First-principles data

A Si dopant on a S site (site 4 of 6) in NbS3-I (P-1, no. 2) (1 in every 24 substituted) was studied in PET-OMat-S (machine-learned potential) (remark: doubtful: it includes the strain energy of another functional's geometry), where its substitution energy equals 2.35 eV.